compound	symmetry	system	measured	functional	result
hexagonal CsBeBr₃	P6₃/mmc	-	-	r2SCAN+rVV10	density 3.90 g/cm³; energy above competing phases 36 meV/atom; cohesive energy 3.36 eV/atom
tetragonal Ru₂Ga₂Al	I4/mmm	-	-	DFT (r2SCAN)	density 8.94 g/cm³; energy above competing phases 54 meV/atom; cohesive energy 4.87 eV/atom; states at Fermi level 0.34 per eV per atom
LuSF	R-3m	-	LuSF (hexagonal β, P63/mmc): density = 6.73 g/cm³ (X-ray density)	DFT (r2SCAN)	density 6.82 g/cm³; energy above competing phases 15 meV/atom; cohesive energy 5.95 eV/atom
AcScSe2S	Cmcm	-	-	DFT (r2SCAN)	density 6.00 g/cm³; energy above competing phases 7 meV/atom; cohesive energy 5.39 eV/atom
cubic MgCdO₂	Fd3̄m	-	-	DFT (r2SCAN)	density 6.26 g/cm³; energy above competing phases 61 meV/atom; cohesive energy 4.17 eV/atom
monoclinic Li₂TiCl₆	C2/m	-	-	r2SCAN+rVV10	density 2.40 g/cm³; energy above competing phases -3 meV/atom; cohesive energy 3.78 eV/atom
monoclinic AlVO₄	Pc	without spin polarization	-	r2SCAN+rVV10	density 4.12 g/cm³; cohesive energy 6.17 eV/atom
orthorhombic WMo₄As₂Se₈	Imm2	-	-	DFT (r2SCAN)	density 6.24 g/cm³; energy above competing phases 58 meV/atom; cohesive energy 4.33 eV/atom
monoclinic RhReSb₂Te₂	P2₁	-	-	DFT (r2SCAN)	density 9.47 g/cm³; energy above competing phases 129 meV/atom; cohesive energy 4.00 eV/atom
Nb₂GeC MAX phase	-	-	density = 7.7 g/cm³ (theoretical density from lattice parameters)	DFT (r2SCAN)	density 7.82 g/cm³; energy above competing phases -13 meV/atom; cohesive energy 6.69 eV/atom; states at Fermi level 0.33 per eV per atom
RbKPb2O3	R32	-	-	DFT (r2SCAN)	density 5.90 g/cm³; energy above competing phases 27 meV/atom; cohesive energy 3.63 eV/atom
hexagonal NaVSb₂	P6̄m2	-	-	DFT (PBEsol)	density 5.67 g/cm³; states at Fermi level 0.62 per eV per atom